a 6-atom Ni cluster on TiN(111), with a full layer of F in the places of the next N by r²SCAN+rVV10 (remark: an idealized termination; this method missed its lab check; reactions weren't searched for, so a lower one may exist) => energy of a form that breaks surface bonds, relative to the lowest intact form -1.22 eV
cluster of 3 Mn atoms on a MoTe₂ monolayer by r²SCAN+rVV10 (remark: this method missed its lab check; reactions weren't searched for, so a lower one may exist) => energy of a form that breaks surface bonds, relative to the lowest intact form -3.62 eV